Computed values

Calculations on marcasite-type osmium diphosphide with derived from DFT (r²SCAN) yield a band gap of the r2SCAN starting point for G0W0 of 0.93 eV.

Calculations on BaTa2O6 (barium metatantalate) (space group Pbam, orthorhombic) (start: r²SCAN) with derived from DFT (r²SCAN) yield a band gap of the r2SCAN starting point for G0W0 of 3.47 eV.

With derived from DFT (r²SCAN), we obtain for cesium cadmium arsenide (CsCd4As3) (space group P4/mmm, tetragonal) a band gap of the r2SCAN starting point for G0W0 of 0.60 eV.

With DFT (r²SCAN), we obtain for delafossite CuFeO2 (space group R-3m) (start: r²SCAN) a band gap of the r2SCAN starting point for G0W0 of 0.50 eV.

Calculations on triclinic copper metavanadate with DFT (r²SCAN) yield a band gap of the r2SCAN starting point for G0W0 of 1.31 eV.

Calculations on cesium yttrium copper sulfide (CsY2CuS4) (space group Cmcm, orthorhombic) with derived from DFT (r²SCAN) yield a band gap of the r2SCAN starting point for G0W0 of 1.26 eV.

With derived from DFT (r²SCAN), we obtain for In2S3 (indium sulfide) (space group Cc, monoclinic) a band gap of the r2SCAN starting point for G0W0 of 1.54 eV.

With DFT (r²SCAN), we obtain for manganese niobium oxide (Mn3Nb6O11) (space group P-3m1, trigonal) (start: r²SCAN) a band gap of the r2SCAN starting point for G0W0 of 0.59 eV.

Calculations on barium zirconium oxide (Ba6ZrO8) (space group Fm-3m, cubic) with derived from DFT (r²SCAN) yield a band gap of the r2SCAN starting point for G0W0 of 3.02 eV.

With derived from DFT (r²SCAN), we obtain for TlGeS2 (space group Pnma, orthorhombic) a band gap of the r2SCAN starting point for G0W0 of 1.75 eV.

Calculations on yttrium molybdenum oxide (YMoO3) (space group Pnma, orthorhombic) (start: r²SCAN) with DFT (r²SCAN) yield a band gap of the r2SCAN starting point for G0W0 of 1.69 eV.

Calculations on Ca2PbO4 (calcium plumbate) (space group Pbam, orthorhombic) with derived from DFT (r²SCAN) yield a band gap of the r2SCAN starting point for G0W0 of 1.96 eV.

Calculations on CdAu2SiSeS3 (space group Cm, monoclinic) with derived from DFT (r²SCAN) yield a band gap of the r2SCAN starting point for G0W0 of 1.05 eV.

With derived from DFT (r²SCAN), we obtain for CuN3 (copper(I) azide) (space group I4_1/amd, tetragonal) a band gap of the r2SCAN starting point for G0W0 of 1.10 eV.

With derived from DFT (r²SCAN), we obtain for K2Sr3I8 (space group C2/m) a band gap of the r2SCAN starting point for G0W0 of 4.67 eV.

Calculations on Cu2B2Se3S (space group C2) with derived from DFT (r²SCAN) yield a band gap of the r2SCAN starting point for G0W0 of 1.65 eV.